Calculations on VNi2P2 (space group P-3m1) with DFT-r2SCAN yield an enthalpy of formation of -0.63 eV/atom.
With DFT-r2SCAN, we obtain for Ga2Rh4FeMn (space group #123) an ε2 at 3 eV excluding the intraband (Drude) term of 18 and an ε2 at 5 eV excluding the intraband (Drude) term of 6.8.
With DFT-r2SCAN, we obtain for PtCuAg2 (space group P4mm) an enthalpy of formation of -0.04 eV/atom.
With r2SCAN+rVV10, we obtain for C8H18N4O3 (space group #15) a theoretical Eg of 5.10 eV.
Calculations on CuRhLa (space group #74) with DFT-r2SCAN yield a CIELAB lightness L* of 78, a CIELAB red-green coordinate a* of -1, a colour coordinate b* of -2 and a chroma in the CIE L*a*b* colour space of 2.
With DFT-r2SCAN, we obtain for the 193Ir Mössbauer effect in IrBi2O6 (space group #7) an isomer shift at Ir nuclei with respect to a metallic Ir absorber of 0.38 mm/s.
With DFT-r2SCAN, we obtain for C6H5ClN2O (space group P21/c) a non-SOC r2SCAN band gap of 3.90 eV.
Calculations on AgPd2Mo (space group #123) with DFT-r2SCAN yield a resistivity × MFP, worst axis of 11.7 ×10⁻¹⁶ Ω m².
Calculations on Bi2InSr2 (space group #36) with r2SCAN+rVV10 yield a resistivity × MFP, worst axis of 373 ×10⁻¹⁶ Ω m².
With r2SCAN+rVV10, we obtain for CaLa2N (space group R-3m) an absorption cross section per unit volume of a small sphere in water from 400 to 700 nm of 36 μm²/μm³ and an absorption cross section per unit volume of a small sphere in water from 700 to 1350 nm of 8.4 μm²/μm³.
Calculations on PdPtBr6 (space group P-31m) with r2SCAN+rVV10 yield a me* (∥ ab) of 9.7 m_e and an electron m* (∥ c) of 2.7 m_e.
Calculations on ZrPb2F8 (space group #62) with r2SCAN shifted to the HSE06 gap yield a direct absorption onset at α = 1 μm⁻¹ of 7.00 eV, a theoretical absorption edge offset above Eg of 0.01 eV, a direct absorption onset at α = 10 μm⁻¹ of 7.01 eV, a coefficient of direct absorption for 589 nm light of 0.00 per μm and an ideal solar conversion efficiency of a 0.5 micron thick PV cell without phonon-assisted absorption of 0.0 %.